First-principles data

Compound, Symmetry, Theory, Distance from lithium to the closest atom in its first coordination shell [angstrom], Distance from Li to its farthest first-shell neighbor [angstrom]
RbLiCd3O4, Cm, HSE, 1.970, 2.118